{"compound": "CoMnB₃ (111) surface", "space_group": "Cmcm", "method": "DFT (r2SCAN)", "specific surface energy [J m-2]": 2.02}
{"compound": "gamma-Nb₄N₃", "method": "DFT (r2SCAN)", "r2SCAN resistivity of a square wire of width 8 nm at 300 K, including any spin-orbit correction [μΩ cm]": 45.8, "electron transport relaxation time τtr at 300 K (Drude model, r2SCAN, incl. any SOC correction) [fs]": 4.5, "Ziman resistivity ρe-ph at T = 77 K [μΩ cm]": 5.25, "plasma energy ħω_p calculated with r2SCAN, including any SOC shift [eV]": 5.51, "r2SCAN phonon-limited temperature coefficient of resistivity α at 300 K with any correction for spin-orbit coupling [% per K]": 0.382, "resistivity along the most resistive direction divided by that along the least resistive (r²SCAN, any spin-orbit correction included)": 1.30}
{"compound": "gallium orthovanadate (GaVO₄)", "space_group": "C2/m", "system": "(110) surface plane", "method": "r2SCAN+U", "specific surface energy [J m-2]": 0.42}
{"compound": "Mo₃MgS₄ (010) surface", "space_group": "P1̄", "method": "r2SCAN+rVV10", "specific surface energy [J m-2]": 0.55}